Computed values

| crystal | symmetry | method | remark | result |
|---|---|---|---|---|
| monoclinic ClHgLaO₂ | P2₁/m, No. 11 | r²SCAN shifted to the HSE06 gap | - | direct optical absorption onset E_onset at 1 μm⁻¹ 4.65 eV; calculated absorption onset relative to the band gap 0.41 eV; direct optical absorption onset E_onset at 10 μm⁻¹ 5.44 eV; absorption coefficient at 589 nm from direct transitions 0.00 per μm; theoretical maximum power conversion efficiency of a 0.5 μm thick solar cell from direct absorption 0.0 % |
| BaCu(SO4)2 | P-1 | DFT-HSE06 | - | calculated minimum direct band gap 4.12 eV |
| orthorhombic CaInMgSn | Pmmm, No. 47 | DFT-r2SCAN | - | imaginary part of the interband dielectric function at 0.5 eV 36; imaginary part of the interband dielectric function at 0.75 eV 43; imaginary part of the interband dielectric function at 1 eV 54; imaginary part of the interband dielectric function at 1.25 eV 40; imaginary part of the interband dielectric function at 1.5 eV 26; imaginary part of the interband dielectric function at 2 eV 16 |
| rhombohedral GeS₄Se₃Y₈ | R3̄m, No. 166 | DFT-r2SCAN | metallic, and in good metals electrons carry most of the heat | Pugh ratio (K/G) 1.67; longitudinal sound velocity 5.46 km s⁻¹; transverse sound velocity 3.15 km s⁻¹; Debye sound velocity v_D 3.50 km s⁻¹; T_Debye 368 K; glass limit of κ_lat 0.82 W/m-K |
| monoclinic AuPd₃Sn | C2/c, No. 15 | DFT-r2SCAN | - | volume-normalized absorption cross section of a small nanosphere in water (400–700 nm) 23 μm²/μm³; volume-normalized absorption cross section of a small nanosphere in water (700–1350 nm) 5.7 μm²/μm³ |
| monoclinic N₃Si₃Ti₄Y₂ | C2/c, No. 15 | DFT-r2SCAN | - | mean Bader charge on yttrium atoms 1.63 e; mean Bader charge on titanium atoms 1.48 e; mean Bader charge on silicon atoms -1.18 e; mean Bader charge on nitrogen atoms -1.89 e |
| SrCoIrP2 | I-4m2 | DFT-r2SCAN | - | per-atom electron population of the occupied Co(3d) states 7.9; centre of gravity of the occupied Co 3d states with respect to the Fermi energy -2.31 eV; per-atom electron population of the occupied Ir(5d) states 7.8; centre of gravity of the occupied Ir 5d states with respect to the Fermi energy -4.45 eV; per-atom electron population of the occupied P(3p) states 3.9; centre of gravity of the occupied P 3p states with respect to the Fermi energy -4.87 eV |
| rhombohedral CrCu₃STe₃ | R3m, No. 160 | DFT-r2SCAN | - | S quadrupolar coupling magnitude 2.25 MHz; highest S NQR frequency 1.12 MHz |
| rhombohedral Cu₂LaZn | R3̄m, No. 166 | DFT-r2SCAN | - | resistivity × MFP, worst axis 23.3 ×10⁻¹⁶ Ω m² |
| SnP2O6 | C2221 | DFT-r2SCAN | - | per-atom electron population of the occupied Sn(5s) states 1.8; centre of gravity of the occupied Sn 5s states with respect to the top of the valence band -2.93 eV; per-atom electron population of the occupied Sn(5p) states 1.0; centre of gravity of the occupied Sn 5p states with respect to the top of the valence band -3.68 eV; per-atom electron population of the occupied P(3p) states 1.1; centre of gravity of the occupied P 3p states with respect to the top of the valence band -6.52 eV |
| orthorhombic Pd₃Sn₅Y₂ | Cmc2₁, No. 36 | DFT-r2SCAN | - | resistivity × MFP, worst axis 62.8 ×10⁻¹⁶ Ω m² |
| tetragonal Ba₃F₂Mn₂O₅ | I4/mmm, No. 139 | r²SCAN+U | - | enthalpy of formation -2.94 eV/atom |